Calculated properties

ωB97M-V//ωB97X-D3(BJ) predicts that gaseous Rh(CO)(NH3) (name: ammine(carbonyl)rhodium) has a Rh 4d share of the extra electron's orbital in the relaxed anion of 99 % and a root-mean-square radius of the extra electron's orbital in the relaxed anion of 1.1 Å. ωB97M-V//ωB97X-D3(BJ) predicts that gaseous RhBr2 (name: rhodium dibromide) has a Rh 4d share of the extra electron's orbital in the relaxed anion of 62 %, a Rh 5s share of the extra electron's orbital in the relaxed anion of 25 %, a Br 4p share of the extra electron's orbital in the relaxed anion of 12 % and a root-mean-square radius of the extra electron's orbital in the relaxed anion of 1.5 Å.